DFT results

* Zn_Hf defect near the interface between amorphous HfO₂ and the amorphous In₃GaZn₂O₈ beneath it, 2.5 Å into the amorphous HfO2 from interface 2, at a site bonded to 7 O: r2SCAN (remark: one site in one model; a metastable level in HSE06; includes a wider rearrangement of the stack; involves a charge at which the stack's own anions bond to each other; the same calculation in HSE06 missed its lab check) (0/-1) charge transition level above the a-In₃GaZn₂O₈ VBM 0.88 eV